Simulation summary

## tetragonal rutile tin dioxide, Ta–Zn complex (Ta_{Sn}–Zn_{Sn}), charge 0, spin 1/2, about Cs symmetry, nucleus: Sn with 6 O at 2.01 to 2.08 Å, 4.7 Å from the atom with the most spin
HSE06 hybrid DFT results
remark: the isotropic part lacks core polarization
smallest-magnitude principal value of the ¹¹⁹Sn hyperfine tensor: 14.4 MHz
¹¹⁹Sn HFC tensor principal value (second largest in magnitude): 14.5 MHz
principal ¹¹⁹Sn hyperfine coupling constant of largest magnitude: 15.4 MHz

## gaseous FeI(CO)3, name: tricarbonyliodoiron
CCSD(T)//ωB97X-D3(BJ) results
remark: not checked against measurements; a ground state's spin is unsure; probably a little low, as the bonds to iodine come out too short
vertical EA: 1.57 eV

## amorphous Ga-Zn oxide (Ga:Zn = 2:1), Ga atom (bonded to 4 O; 3.75 Å from the defect) at an O vacancy holding two H (charge 0; as two H on metals; the missing O was bonded to 3 Ga; nearest metals Ga at 1.8 Å, Ga at 2.1 Å, Ga at 2.2 Å, Zn at 3.4 Å and Ga at 3.5 Å)
LAK on r²SCAN geometries results
remark: such values missed their lab check; a learned potential made the glass
⁷¹Ga quadrupolar coupling constant C_Q: 24.7 MHz

## rhodium metal (space group Fm-3m), Mn impurity on the (111) surface, unreconstructed, with the B step (close-packed, with a triangular microfacet), on the vicinal (332) surface with terraces 12.3 Å wide, one Mn per 8.0 Å of step, with Mn in place of a top-layer Rh atom in the terrace's middle
DFT (PBEsol) results
Mn site moment, m(Mn): 3.5 μ_B